{"formula": "YAlN2", "sg": "R-3m", "xc": "DFT (PBEsol)", "harmonic mean of the directional hole effective masses [mₑ]": 0.444, "Hill-averaged shear modulus G_H [GPa]": 101.2, "Young's modulus (Voigt–Reuss–Hill average) [GPa]": 259.6, "elastic constant C11 [GPa]": 350.1, "elastic constant C12 [GPa]": 138.3}
{"formula": "CdHgZn2Se4", "sg": "P3m1", "case": "on the lattice of CdHgZn2S4", "xc": "DFT (PBE)", "harmonic mean of the directional hole effective masses [mₑ]": 0.185}
{"formula": "trigonal InScYN3", "sg": "P3m1", "case": "sheared by +3.6% between the [11-20] and [0001] axes", "xc": "DFT (PBEsol)", "remark": "doubtful", "harmonic mean of the directional hole effective masses [mₑ]": 0.507}
{"formula": "rhombohedral Zn4MgS4Se", "sg": "R3m", "xc": "mBJ", "harmonic mean of the directional hole effective masses [mₑ]": 0.583}
{"formula": "orthorhombic Pb2MgS2Se", "sg": "Imm2", "xc": "PBE+D3(BJ)", "harmonic mean of the directional hole effective masses [mₑ]": 0.255}
{"formula": "monoclinic NbTaSe5", "sg": "Cm", "xc": "DFT (PBE)", "harmonic mean of the directional hole effective masses [mₑ]": 1.141}
{"formula": "As6SSe4Te4", "case": "2D sheet", "xc": "r2SCAN meta-GGA", "remark": "doubtful", "harmonic mean of the directional hole effective masses [mₑ]": 0.433}
{"formula": "orthorhombic Nb2Pd3Te8", "sg": "Pbam", "xc": "r2SCAN meta-GGA", "remark": "doubtful: the gap is so narrow that the bands may be inverted", "harmonic mean of the directional hole effective masses [mₑ]": 0.546}